LC-ωPBE-D3(BJ)/SMD//B3LYP-D4 predicts that the splitting of the silicon–oxygen bond in Si(OH)₃-OH by the joint action of H₃PO₄ and the H₃O⁺ cation in water (3 further explicit waters, etchant at 1 mol/L, its parts already together, associative path) (remark: this method missed its lab check; the change with temperature is unreliable) has a decadic logarithm of the Eyring–Polanyi rate per bond in s⁻¹ at 80 °C with the pre-formed etchant complex at 1 mol dm⁻³ of 4.0 and a decadic logarithm of the Eyring–Polanyi rate per bond in s⁻¹ at 160 °C with the pre-formed etchant complex at 1 mol dm⁻³ of 3.7. r2SCAN-D4/SMD//B3LYP-D4 gives the aqueous cleavage of the Ge-Ge bond of Ge(OGeH3)3-GeH3 (a cluster model of germanium under its native oxide) by OH⁻ (3 further explicit waters, etchant at 1 mol/L, associative path) (remark: this method missed its lab check; the change with temperature is unreliable; ωB97M-V's barriers for Ge and SiGe are far above those from measured etch rates) a decadic logarithm of the Eyring–Polanyi rate per bond in s⁻¹ at 80 °C with etchant at 1 mol dm⁻³ of 0.6. PBE0-D3(BJ)/SMD//B3LYP-D4 gives the aqueous cleavage of the Si-O bond of Si(C2H5)(OH)2-OSiH3 (a cluster model of a low-k film or a silane's monolayer) by F⁻ (3 further explicit waters, etchant at 1 mol/L, associative path) (remark: this method missed its lab check; the change with temperature is unreliable) a decadic logarithm of the Eyring–Polanyi rate per bond in s⁻¹ at 80 °C with etchant at 1 mol dm⁻³ of 0.3. LC-ωPBE-D3(BJ)/SMD//B3LYP-D4 predicts that the splitting of the silicon–oxygen bond in Si(OH)₃-OH by the joint action of HF and the H₃O⁺ cation in water (3 further explicit waters, etchant at 1 mol/L, its parts already together, associative path) (remark: this method missed its lab check; the change with temperature is unreliable) has a decadic logarithm of the Eyring–Polanyi rate per bond in s⁻¹ at 80 °C with the pre-formed etchant complex at 1 mol dm⁻³ of 1.8. LC-ωPBE-D3(BJ)/SMD//B3LYP-D4 gives the wet-etch step in which H₃PO₄ in water breaks the Ga-As bond of the GaAs cluster model Ga(OH)₂(H₂O)-AsH₂ (1 further explicit water, etchant at 1 mol/L, a path on which the metal first binds the new group) (remark: this method missed its lab check; the change with temperature is unreliable; the metal has fewer neighbors than in many solids, so may react far more easily than its film; the metal may hold too few waters; ωB97M-V's barriers on metals are below measured ones) a decadic logarithm of the Eyring–Polanyi rate per bond in s⁻¹ at 80 °C with etchant at 1 mol dm⁻³ of 5.7 and a decadic logarithm of the Eyring–Polanyi rate per bond in s⁻¹ at 160 °C with etchant at 1 mol dm⁻³ of 7.2. ωB97M-V/C-PCM//B3LYP-D4 gives the aqueous cleavage of the Si-O bond of Si(CH2NH2)(OH)2-OSiH3 (a cluster model of a low-k film or a silane's monolayer) by F⁻ (3 further explicit waters, etchant at 1 mol/L, associative path) (remark: this method missed its lab check; the change with temperature is unreliable) a decadic logarithm of the Eyring–Polanyi rate per bond in s⁻¹ at 80 °C with etchant at 1 mol dm⁻³ of 7.2. ωB97M-V/C-PCM//B3LYP-D4 predicts that the reaction in which HO₂⁻ in water oxidizes the silicon–silicon bond of the Si model cluster Si(SiH₃)₂(OH)-SiH₃ (2 further explicit waters, etchant at 1 mol/L, multistep oxidation) (remark: this method missed its lab check; the change with temperature is unreliable) has a decadic logarithm of the Eyring–Polanyi rate per bond in s⁻¹ at 80 °C with etchant at 1 mol dm⁻³ of 9.6. r2SCAN-D4/SMD//B3LYP-D4 predicts that HF-induced Ge-H cleavage in GeH₂(GeH₃)-H (Ge cluster model, aqueous) (3 further explicit waters, etchant at 1 mol/L, direct path with no adduct) (remark: this method missed its lab check; the change with temperature is unreliable; ωB97M-V's barriers for Ge and SiGe are far above those from measured etch rates) has a decadic logarithm of the Eyring–Polanyi rate per bond in s⁻¹ at 80 °C with etchant at 1 mol dm⁻³ of -7.6. ωB97M-V/C-PCM//B3LYP-D4 gives the aqueous cleavage of the Si-O bond of Si(OSiH3)(OH)2-OSiH3 (a cluster model of SiO2) by H2PO4⁻ (3 further explicit waters, etchant at 1 mol/L, associative path) (remark: this method missed its lab check; the change with temperature is unreliable) a decadic logarithm of the Eyring–Polanyi rate per bond in s⁻¹ at 80 °C with etchant at 1 mol dm⁻³ of 3.6 and a decadic logarithm of the Eyring–Polanyi rate per bond in s⁻¹ at 160 °C with etchant at 1 mol dm⁻³ of 3.3. ωB97M-V/C-PCM//B3LYP-D4 gives Ge–Ge oxidation in GeH(GeH₃)₂–GeH₃ (Ge cluster model) by HO₂⁻(aq) (3 further explicit waters, etchant at 1 mol/L, one-step oxidation) (remark: this method missed its lab check; the change with temperature is unreliable; ωB97M-V's barriers for Ge and SiGe are far above those from measured etch rates) a decadic logarithm of the Eyring–Polanyi rate per bond in s⁻¹ at 80 °C with etchant at 1 mol dm⁻³ of -4.8. PBE0-D3(BJ)/SMD//B3LYP-D4 predicts that aq. Br₂ oxidation of Ge(SiH₃)(OH)₂-SiH₃ (Ge-Si bond, SiGe cluster model) (3 further explicit waters, etchant at 1 mol/L, one-step oxidation) (remark: this method missed its lab check; the change with temperature is unreliable; ωB97M-V's barriers for Ge and SiGe are far above those from measured etch rates) has a decadic logarithm of the Eyring–Polanyi rate per bond in s⁻¹ at 80 °C with etchant at 1 mol dm⁻³ of 2.4. ωB97M-V/C-PCM//B3LYP-D4 gives F⁻-mediated splitting of SiHF₂-GeH₃ (SiGe model cluster) at its Si–Ge bond under aqueous conditions (3 further explicit waters, etchant at 1 mol/L, associative path) (remark: this method missed its lab check; the change with temperature is unreliable; ωB97M-V's barriers for Ge and SiGe are far above those from measured etch rates) a decadic logarithm of the Eyring–Polanyi rate per bond in s⁻¹ at 80 °C with etchant at 1 mol dm⁻³ of 6.1. LC-ωPBE-D3(BJ)/SMD//B3LYP-D4 predicts that the aqueous cleavage of the Si-O bond of Si(OPO(OH)2)(OSiH3)2-OSiH3 (a cluster model of SiO2) by water (helped by H3PO4) (3 further explicit waters, etchant at 1 mol/L, associative path) (remark: this method missed its lab check; the change with temperature is unreliable) has a decadic logarithm of the Eyring–Polanyi rate per bond in s⁻¹ at 80 °C with etchant at 1 mol dm⁻³ of 5.5 and a decadic logarithm of the Eyring–Polanyi rate per bond in s⁻¹ at 160 °C with etchant at 1 mol dm⁻³ of 4.7. r2SCAN-D4/SMD//B3LYP-D4 gives F⁻-mediated splitting of VO(OH)₂-OVO(OH)₂ (V₂O₅ model cluster) at its V–O bond under aqueous conditions (3 further explicit waters, etchant at 1 mol/L, a path on which the metal first binds the new group) (remark: this method missed its lab check; the change with temperature is unreliable; the metal has fewer neighbors than in many solids, so may react far more easily than its film; the metal may hold too few waters; ωB97M-V's barriers on metals are below measured ones; forms with a further bridge, which can be much lower, were left out) a decadic logarithm of the Eyring–Polanyi rate per bond in s⁻¹ at 80 °C with etchant at 1 mol dm⁻³ of 6.0. LC-ωPBE-D3(BJ)/SMD//B3LYP-D4 predicts that the Si–Cl bond-breaking reaction of SiH(SiH₃)₂–Cl, a cluster model for Si following halogen-based etching, with OH⁻(aq) (3 further explicit waters, etchant at 1 mol/L, direct path with no adduct) (remark: this method missed its lab check; the change with temperature is unreliable; rough, as its top isn't a saddle) has a decadic logarithm of the Eyring–Polanyi rate per bond in s⁻¹ at 80 °C with etchant at 1 mol dm⁻³ of 5.3. ωB97M-V/C-PCM//B3LYP-D4 gives Ga-Sb bond breaking by acid hydrolysis (H₃O⁺, aqueous) in the Ga(OH)₂(H₂O)-SbH₂ cluster model of GaSb (3 further explicit waters, etchant at 1 mol/L, hydrolysis) (remark: this method missed its lab check; the change with temperature is unreliable; the metal has fewer neighbors than in many solids, so may react far more easily than its film; the metal may hold too few waters; ωB97M-V's barriers on metals are below measured ones) a decadic logarithm of the Eyring–Polanyi rate per bond in s⁻¹ at 80 °C with etchant at 1 mol dm⁻³ of -4.2 and a decadic logarithm of the Eyring–Polanyi rate per bond in s⁻¹ at 160 °C with etchant at 1 mol dm⁻³ of -1.8.